{"formula": "HfTi3N4Br4", "sg": "Pm, No. 6", "xc": "r²SCAN0+SOC", "remark": "doubtful: it includes the strain energy of another functional's geometry", "enthalpy of mixing ΔH_mix from the R-3m end members TiNBr and HfNBr [meV/atom]": 14.18}